Computed values

scalar-relativistic r2SCAN run on an isolated pair of neutral Ba atoms, lowest electronic state found, head-on collision, by centre-of-mass energy (remark: not checked against measurements) finished: apsis of the collision at 1000 eV = 0.753 angstrom, apsis of the collision at 3000 eV = 0.539 angstrom
scalar-relativistic MP2 run on carbon–ruthenium neutral-atom pair in isolation, lowest-lying state found, central collision (b = 0), energy in the centre-of-mass frame (remark: not checked against measurements; far from CCSD(T), as second order isn't enough) finished: apsis of the collision at 1 eV = 1.202 angstrom
scalar-relativistic ωB97M-V run on nitrogen–chromium neutral-atom pair in isolation, lowest-lying state found, central collision (b = 0), energy in the centre-of-mass frame (remark: not checked against measurements) finished: apsis of the collision at 1 eV = 1.209 angstrom, apsis of the collision at 3 eV = 1.160 angstrom, apsis of the collision at 10 eV = 1.051 angstrom, apsis of the collision at 30 eV = 0.900 angstrom, apsis of the collision at 100 eV = 0.713 angstrom, apsis of the collision at 300 eV = 0.540 angstrom
scalar-relativistic ωB97M-V run on nitrogen–iodine neutral-atom pair in isolation, lowest-lying state found, central collision (b = 0), energy in the centre-of-mass frame (remark: not checked against measurements) finished: apsis of the collision at 1 eV = 1.568 angstrom, apsis of the collision at 3 eV = 1.494 angstrom, apsis of the collision at 10 eV = 1.349 angstrom, apsis of the collision at 30 eV = 1.166 angstrom, apsis of the collision at 100 eV = 0.922 angstrom, apsis of the collision at 300 eV = 0.676 angstrom